DFT results

With r2SCAN, we obtain for a (0001) slab of Co7H (space group R-3m, #166) (same orientation, cut at a different position) a surface energy of 1.2 J/m2.
With r2SCAN, we obtain for the (130) surface of LaCoGe2 (space group Cmcm) a surface energy of 1.2 J/m2.
Calculations on the (10-12) surface of MnWN2 (space group P63/mmc) with r2SCAN (remark: perhaps lowered by a distortion) yield a surface energy of 2.3 J/m2.
Calculations on a (1-20) slab of Ba6Bi2O11 (space group P1, #1) with r2SCAN yield a surface energy of 0.8 J/m2.
With r2SCAN, we obtain for a (111) slab of CsLi2As (space group I41/amd, #141) a surface energy of 0.2 J/m2.
Calculations on the (102) surface of chalcopyrite ZnGeSb2 (space group I-42d) with r²SCAN+rVV10 yield a surface energy of 0.7 J/m2.
Calculations on a (11-23) slab of Ti2Fe3Al (space group P63/mmc, #194) with r2SCAN yield a surface energy of 2.5 J/m2.
With r2SCAN, we obtain for the (112) surface of LiCa2NiN2 (space group P42/mnm) (remark: perhaps lowered by a distortion) a surface energy of 1.1 J/m2.